## GaMnGe [I4/mmm], neutral gallium-site vacancy, calculated in a cell of 30 atoms
r²SCAN+rVV10 results
density of states within about 0.4 eV of the Fermi energy: 0.487 states/eV per atom
spin polarisation in the vicinity of the Fermi level: -23.17 %
net spin magnetic moment per cell: 31.41 Bohr magnetons
max. atomic spin moment ms: 3.402 Bohr magnetons

## Ca₈PN₄ [F-43m]
v2-sregTM results
remark: doubtful: the average over energy may be far from the value at the Fermi level itself, and can even change the other way
density of states within about 0.4 eV of the Fermi energy: 0.197 states/eV per atom

## Ir₃Y₂Si₅ [C2/c], indium incorporated on the silicon sublattice (site 3 of 3), substituted fraction x = 1/20
PBEsol results
density of states within about 0.4 eV of the Fermi energy: 0.350 states/eV per atom

## BiLa₄As₂Se [P2/m]
r²SCAN+D3(BJ) results
density of states within about 0.4 eV of the Fermi energy: 0.310 states/eV per atom